crystal, symmetry, method, result
GeTeS4, P-1, r²SCAN+rVV10, magnetic moment 0.00 μB/atom
marokite (Mn2CaO4), -, r²SCAN+U, bulk modulus 127 GPa